With PBE+D3, we obtain for a neutral Se vacancy (site 1 of 5) in In8Se5S3 (space group Pm) (32-atom cell, from the pure elements) (remark: doubtful: it includes the strain energy of another functional's geometry) a defect formation energy of 2.23 eV.
With r2SCAN meta-GGA, we obtain for a sheet of SnSSe (space group C2/m) (3 layers) an ionization potential of 6.46 eV.
With DFT (PBE), we obtain for orthorhombic NbPt2Al3 (space group Pmc21) a volume of 15.7 Å³ per atom.
Calculations on orthorhombic Na2Au2TeSe (space group Amm2) with MACE-MPA-0 (machine-learned potential) (remark: doubtful) yield a volume of 26.3 Å³ per atom.
Calculations on the (110) surface of cubic lanthanum monoxide (space group Fm-3m) (9.0 Å film) with PBE+D3 (remark: doubtful: it includes the strain energy of another functional's geometry) yield a surface energy of 1.66 J/m².
With DFT (PBEsol), we obtain for the (110) surface of tetragonal CoNiCu (space group I4mm) (8.7 Å film) a density of states within about 0.2 eV of the Fermi level of 0.998 states/eV per atom, a spin polarisation near the Fermi level of -65.99 % and a largest spin moment on one atom of 1.863 μB.
With r2SCAN meta-GGA, we obtain for a neutral Si vacancy (site 7 of 9) in SnSi9 (space group Cm) (30-atom cell, Si-rich) (remark: doubtful: a label or description may not fit the structure that was computed) a defect formation energy of 3.67 eV.
Calculations on the (11-20) surface of rhombohedral Pb2SSe (space group R-3m) (4.3 Å film) with DFT-LDA yield an electron affinity of 3.53 eV.
Calculations on the point defect O(i)× in hexagonal GeSiC2 (space group P63mc) (32-atom cell) with PW91 yield a calculated widest gap near the Fermi level of 1.801 eV and a calculated gap between filled and empty levels of 1.801 eV.
With DFT (PBE), we obtain for the point defect Ba(Sr)× in monoclinic BaSrIn2O5 (space group Cc) (36-atom cell, from the pure elements) (remark: doubtful) a defect formation energy of 0.29 eV.
Calculations on the (11-20) surface of CoCu (space group P-6m2) (6.1 Å film) with DFT (PBEsol) yield a net moment of 0.86 μB per atom.
With BLYP, we obtain for a neutral Co-on-Ge antisite in Co4GeSi3 (space group R3) (32-atom cell) (remark: doubtful: the moment doesn't fit the electron count, so bands are partly filled on this k-mesh) a net spin moment of the cell of 4.417 μB and a largest spin moment on one atom of 1.685 μB.